* Y$_{2}$Sc$_{2}$InN$_{5}$ (I4/mmm, No. 139): PBE volume 13 Å³/atom
* Ti2CoSi (F-43m), +2% biaxial strain in the (001) plane: MACE-MPA-0 (machine-learned potential) volume 14 Å³/atom